When the reaction Si-H* + Mg(EtCp)2 → Si-Mg(EtCp)* + EtCpH (ligand exchange on a hydrogen-ended surface) on H-terminated Si(100)-(2×1) with one H per dimer atom (1.18 nm² cell) is calculated with r2SCAN+rVV10, the change in outward dipole moment per cell from the initial surface to the transition state is 0.24 e Å, the q_Hirshfeld(reacting Si) at the TS is -0.01 e, the q_Hirshfeld(reacting H) at the TS is -0.01 e, the q_Hirshfeld(reacting Mg) at the TS is 0.45 e and the change in slab dipole per cell along the outward normal from before to after the step, once any volatile product has left is 0.24 e Å.
When the reaction N-SiH2(NEt2)* + NH3 + NH3 → N-SiH2(NH2)* + HNEt2 + NH3 (co-reactant's ligand exchange; following N-H* + SiH2(NEt2)2 → N-SiH2(NEt2)* + HNEt2; the grafted Si is bonded to one NH of the surface) on β-Si3N4(0001) functionalized with 6.0 NH2 and 6.0 NH per square nanometer (1.50 nm² cell) is calculated with r2SCAN+rVV10, the change in slab dipole per cell along the outward normal from before to after the step, once any volatile product has left is -0.09 e Å.
When the reaction N-H* + MgCp2 → N-Mg(C5H5)* + CpH (first ligand exchange) on α-cristobalite SiO2(101) with 4.9 NH2 per nm² (1.63 nm² cell) is calculated with r2SCAN+rVV10 (remark: the surface is metastable, as it has a lower form), the change in slab dipole per cell along the outward normal from before to after the step, once any volatile product has left is -0.50 e Å.
We ran r2SCAN+rVV10 on the etch step (*GeH)(*Si)2Si(OH) + H2O(g) + H2O(g) → (*Si)2Si(OH)2 + *GeH2 + H2O(g) (H2O breaking the Si-Ge dimer bond, with a second H2O as the proton's relay) on (100) surface of Si0.5Ge0.5 in the 2×1 reconstruction with one H at each end of every dimer (at the Si that starts bonded to O at 1.66, Si at 2.35, Si at 2.36 and Ge at 2.47 Å, whose 2.47 Å bond breaks, 1.22 nm² cell) (remark: one random arrangement of the alloy) and found that its dipole moment change Δμ_z per cell (z pointing out of the surface, after minus before the step, any volatile product removed) is -0.03 e Å.